Computed values

compound	space group	theory	remark	ΔH$_f$ [eV/atom]
Hf2Ir	P4/mmm	LDA+SOC	doubtful: it includes the strain energy of another functional's geometry	-0.64
Sn3Si6C	Cm	HSE06 hybrid DFT	-	0.30
Y$_3$Se$_2$SF$_3$	No. 155	HSE06 hybrid DFT	-	-3.12
calcium magnesium dioxide (CaMgO$_2$)	No. 129	MS2	-	-2.76
AuYSi	No. 189	HSE06 hybrid DFT	-	-0.87
In$_3$Ti$_2$Hf	No. 164	AM05	doubtful: it includes the strain energy of another functional's geometry	-0.07
Li3SbSe4	P-43m	PET-OMat-S (machine-learned potential)	-	-0.74
AlBiPAs	No. 9	DFT (PBEsol)	-	-0.10
InCuSn$_2$	No. 123	DFT-LDA	doubtful: it includes the strain energy of another functional's geometry	0.25
Cd5S2Se2Te	R3m	HSE06 hybrid DFT	-	-0.71
MnBa$_2$O$_2$Cl$_2$	No. 139	HSE06 hybrid DFT	not the ground state; doubtful: it includes the strain energy of another functional's geometry	-2.51
Na$_2$K$_2$SiCN$_4$	No. 8	r2SCAN+D4	doubtful: it includes the strain energy of another functional's geometry	-0.36